At the r2SCAN+rVV10 level, C<sub>14</sub>H<sub>10</sub>O<sub>4</sub>S<sub>2</sub> (C2/c, #15) shows a hole mass (along [10−1]) of 1.6 m_e and a hole mass (along b) of 2.0 m_e.

At the r2SCAN+rVV10 level, thallium tribromide (TlBr<sub>3</sub>) (R-3, #148) shows a hole mass (in the ab plane) of 1.9 m_e and a hole mass (along c) of 3.5 m_e.

At the r2SCAN+rVV10 level, Mg1 Rb1 Te3 Y1 (Cmcm, #63) shows a hole mass (along a) of 0.27 m_e, a hole mass (along c) of 1.4 m_e and a hole mass (along b) of 2.0 m_e.

At the r2SCAN+rVV10 level, Ac2 K3 Pm1 S6 (C2/m, #12) shows a hole mass (at 28° from [101]) of 2.2 m_e, a hole mass (along b) of 2.6 m_e and a hole mass (at 13° from [10−1]) of 4.2 m_e.